First-principles data

According to r2SCAN+rVV10 shifted to the HSE06 gap, NaLaI$_{4}$ in P2/m, monoclinic has a n (λ = 589 nm, E at 34° to a) of 2.05, an index of refraction along b at a wavelength of 589 nm of 2.09 and a principal refractive index at 589 nm (axis inclined 32° to c) of 2.13. At the r2SCAN shifted to the HSE06 gap level, GaPOS$_{3}$ in P1, triclinic shows a principal refractive index at 589 nm (axis inclined 39° to c) of 2.04, a real part of the refractive index at 589 nm with the electric field 39° off the b axis of 2.27 and a real part of the refractive index at 589 nm with the electric field 52° off the b axis of 2.31. At the r2SCAN+rVV10 shifted to the HSE06 gap level, C13H9AuCl3N in P-1 shows a n (λ = 589 nm, E at 39° to a) of 1.95, a principal refractive index at 589 nm (axis inclined 26° to c) of 2.23 and a n (λ = 589 nm, E at 51° to a) of 2.43. At the r2SCAN shifted to the HSE06 gap level, Ta2O5 in Cmcm shows an a-axis refractive index at 589 nm of 2.00, an index of refraction along b at a wavelength of 589 nm of 2.10 and a refractive index along the c axis at 589 nm of 2.06. Experimentally, Ta2O5 (phase not stated) has a refractive index of 2.24 (single crystal, at 514.5 nm). According to r2SCAN shifted to the HSE06 gap, Bi$_{2}$W$_{3}$O$_{10}$(TeO$_{3}$)$_{2}$ in C2/c, monoclinic has a refractive index at 589 nm nearly normal to the ab plane of 2.31, an index of refraction along b at a wavelength of 589 nm of 2.36 and a n (λ = 589 nm, E at 7° to a) of 2.39. At the r2SCAN+U shifted to the HSE06 gap level, CrTaNbO6 in P42nm shows a RI at 589 nm (polarization ⊥ c) of 2.55 and a refractive index along the c axis at 589 nm of 3.33. At the r2SCAN+rVV10 shifted to the HSE06 gap level, KCuAsCl$_{6}$ in C2, monoclinic shows a principal refractive index at 589 nm (axis inclined 20° to c) of 1.95, an index of refraction along b at a wavelength of 589 nm of 2.04 and a n (λ = 589 nm, E at 26° to a) of 2.05. At the r2SCAN+rVV10 shifted to the HSE06 gap level, RbTl$_{2}$CdCl$_{5}$ in Immm, orthorhombic shows an a-axis refractive index at 589 nm of 1.89, an index of refraction along b at a wavelength of 589 nm of 1.89 and a refractive index along the c axis at 589 nm of 1.98.